Calculated properties

We ran r2SCAN+D3(BJ)-ATM on a 2D sheet of Hf3PtS4Te4 [P2/m] (2-layer slab) and found that its cleavage energy is 0.24 J/m2.

When a sheet of NpSeO5 [P21/m] (1 layer) is calculated with rVV10 (remark: doubtful: the cells may be in different spin or electronic states, so their differences needn't come from the stated change), the cleavage energy is 0.50 J/m2.

When a sheet of LaH2I [R-3m] (1 layer) is calculated with r2SCAN+rVV10, the cleavage energy is 0.22 J/m2.

When a sheet of InSbSTe2 [Pm] (1 layer) is calculated with PET-MAD-S 1.6+D3(BJ) (machine-learned potential), the cleavage energy is 0.37 J/m2.